Calculated properties

Calculations on a neutral silicon-on-germanium antisite (Si(Ge)) (site 8 of 8) in Ge8Si3Sn (space group Pm) (24 atoms per supercell, pure elements as reference) with PBEsol yield a formation energy of 0.03 eV.

Calculations on neutral hydrogen in an interstitial position (H(i)) in Ag8Ga (space group I4/mmm) (Ga-rich case, periodic cell with 27 atoms) with PET-MAD-S 1.6 (machine-learned potential) yield a formation energy of 0.61 eV.

With MACE-MPA-0 (machine-learned potential), we obtain for a neutral manganese-on-platinum antisite (Mn(Pt)) in MnNi2Pt (space group P4/mmm) (32 atoms per supercell, pure elements as reference) a formation energy of 1.18 eV.

With PBEsol, we obtain for a neutral silver-on-indium antisite (Ag(In)) in Ag4BiIn (space group F-43m) (24 atoms per supercell, pure elements as reference) a formation energy of 0.58 eV.

With HSE06, we obtain for neutral interstitial arsenic (As(i)) in AsMgRu (space group Pnma) (24 atoms per supercell, pure elements as reference) (remark: doubtful: it includes the strain energy of another functional's geometry) a formation energy of 2.49 eV.

Calculations on a neutral tungsten-on-aluminum antisite (W(Al)) (site 1 of 6) in Al12NbTiW2 (space group Pmmm) (32 atoms per supercell, pure elements as reference) with MS-B86bl (remark: doubtful: it includes the strain energy of another functional's geometry) yield a formation energy of 1.12 eV.

With rMS-RPBEl, we obtain for the neutral silver vacancy (V(Ag)) in Ag2Au3In (space group Pmmn) (24 atoms per supercell, pure elements as reference) (remark: doubtful: it includes the strain energy of another functional's geometry) a formation energy of 0.56 eV.

With SevenNet-l3i5 (machine-learned potential), we obtain for the neutral chromium vacancy (V(Cr)) in CoCrMnSi (space group F-43m) (32 atoms per supercell, pure elements as reference) a formation energy of 1.00 eV.

With r2SCAN+SOC, we obtain for a neutral Zn vacancy in Ba2Ag3ZnAl4 (space group P-4m2) (40-atom cell, from the pure elements) a formation energy of 1.08 eV.

With PET-OMat-S (machine-learned potential), we obtain for the neutral manganese vacancy (V(Mn)) in Mg2MnRh3 (space group P4/mmm) (24 atoms per supercell, pure elements as reference) a formation energy of 2.23 eV.

Calculations on neutral interstitial carbon (C(i)) in CHf2In MAX phase (space group P6_3/mmc) (32 atoms per supercell, pure elements as reference) with PET-MAD-S 1.6 (machine-learned potential) yield a formation energy of 1.81 eV.

With PET-OMat-S (machine-learned potential), we obtain for the neutral indium vacancy (V(In)) (site 2 of 2) in CaGaIn6 (space group P4/mmm) (32 atoms per supercell, pure elements as reference) a formation energy of 0.56 eV.

With HSE06+D3(BJ), we obtain for a neutral Ga vacancy (site 1 of 2) in In2GaSe2S (space group P3m1) (36-atom cell, from the pure elements) (remark: doubtful: it includes the strain energy of another functional's geometry) a formation energy of 2.79 eV.

With PBEsol, we obtain for a neutral titanium-on-antimony antisite (Ti(Sb)) in NiSb4SnTi10 (space group C2) (32 atoms per supercell, pure elements as reference) a formation energy of 2.20 eV.

With HSE06, we obtain for a neutral Ag vacancy (site 2 of 2) in Ag2SnSb (space group P21/m) (32-atom cell, from the pure elements) (remark: doubtful: it includes the strain energy of another functional's geometry) a formation energy of 0.28 eV.

With r²SCAN, we obtain for the neutral oxygen vacancy (V(O)) (next to 2 Zr) in Ba3O9TaZr2 (space group P-3m1) (30 atoms per supercell, pure elements as reference) a formation energy of 7.04 eV.